{"formula": "AsAu2BaSb", "sg": "P21/m", "xc": "r2SCAN+rVV10", "mean Bader charge on barium atoms [e]": 1.34, "mean Bader charge on gold atoms [e]": -0.60, "mean Bader charge on antimony atoms [e]": 0.06, "mean Bader charge on arsenic atoms [e]": -0.21}
{"formula": "Ag4Te", "sg": "I4/m", "xc": "r²SCAN", "stiffness coefficient c11 [GPa]": 102, "stiffness coefficient c12 [GPa]": 55.3, "stiffness coefficient c13 [GPa]": 62.4, "stiffness coefficient c33 [GPa]": 104, "stiffness coefficient c44 [GPa]": 19.3, "stiffness coefficient c66 [GPa]": 0.2}
{"formula": "perovskite CsCaH3", "sg": "Pm-3m", "xc": "r²SCAN", "formation enthalpy [eV per atom]": -0.5}
{"formula": "MnAsO4·H2O", "sg": "C2/c", "xc": "r2SCAN+U", "absolute value of the nuclear quadrupole coupling constant of hydrogen [MHz]": 0.214, "highest ν_NQR(H) [MHz]": 0.165, "Vzz at the As nucleus [×10²¹ V/m²]": -1.92, "(Vxx − Vyy)/Vzz at the As site": 0.53, "absolute value of the nuclear quadrupole coupling constant of arsenic [MHz]": 14.4, "highest ν_NQR(As) [MHz]": 7.54}
{"formula": "La6SnSb5", "sg": "C2/m", "case": "121Sb Mössbauer spectrum", "xc": "r2SCAN+rVV10", "average Mössbauer isomer shift (IS) referenced to InSb [mm/s]": 0.92}
{"formula": "B2NaO6Rb3", "sg": "P-3m1", "xc": "r²SCAN", "mean Bader charge on rubidium atoms [e]": 0.87, "mean Bader charge on sodium atoms [e]": 0.90, "mean Bader charge on boron atoms [e]": 2.40, "mean Bader charge on oxygen atoms [e]": -1.38}
{"formula": "CoBi3", "sg": "P21/c", "xc": "r2SCAN+rVV10", "DOS at the Fermi level [per eV per atom]": 0.45}
{"formula": "H2PoTh", "sg": "Pmmn", "xc": "r2SCAN + spin-orbit coupling", "valence-band spin splitting [meV]": 0.00, "k-linear spin-splitting coefficient of the valence band [eV Å]": 0.00, "magnitude of the conduction-band spin splitting [meV]": 0.00, "spin-splitting coefficient αCB [eV Å]": 0.00}
{"formula": "Ag2CdPuO6", "sg": "R-3", "xc": "HSE", "computed energy gap for one spin direction [eV]": 3.07}
{"formula": "CaCuF4", "sg": "Pnc2", "xc": "r2SCAN+U", "computed minimum direct band gap [eV]": 2.40}
{"formula": "Si5Yb3", "sg": "P-62m", "xc": "r²SCAN", "free-carrier plasma frequency [eV]": 2.83, "√⟨v_F²⟩ [×10⁵ m/s]": 2.71, "figure of merit ρ0λ [×10⁻¹⁶ Ω m²]": 18.2, "ωp,min [eV]": 2.60, "maximum plasma frequency [eV]": 3.23, "product of resistivity and electron mean free path along the most favourable axis [×10⁻¹⁶ Ω m²]": 13.7}
{"formula": "Al3Cl12Ho", "sg": "P3112", "xc": "r2SCAN+rVV10", "nearest-neighbour Al–Cl distance [Å]": 2.09, "nearest-neighbour Ho–Cl distance [Å]": 2.71}
{"formula": "Ge2La3Rh4", "sg": "C2/m", "xc": "r²SCAN", "ρ × λ (worst axis) [×10⁻¹⁶ Ω m²]": 42.4}
{"formula": "Al3CaPd4", "sg": "R-3m", "xc": "r²SCAN", "interband contribution to ε2 at 3 eV": 4.8, "interband contribution to ε2 at 5 eV": 5.1}
{"formula": "CaCu5In", "sg": "R-3m", "xc": "r²SCAN", "remark": "metallic, and in good metals electrons carry most of the heat", "Pugh ratio (K/G)": 2.73, "longitudinal speed of sound [km s⁻¹]": 4.48, "transverse acoustic velocity [km s⁻¹]": 2.22, "average acoustic velocity [km s⁻¹]": 2.50, "Debye temperature TD [K]": 298, "theoretical minimum κL [W/(m K)]": 0.80}
{"formula": "Br6HoInSr", "sg": "P-31c", "xc": "r2SCAN+rVV10 shifted to the HSE06 gap", "zero-frequency electronic refractive index": 1.89, "high-frequency relative permittivity": 3.57, "n(589 nm)": 1.95, "birefringence in the long-wavelength limit": 0.020, "birefringence at 589 nm": 0.020, "V-number": 19}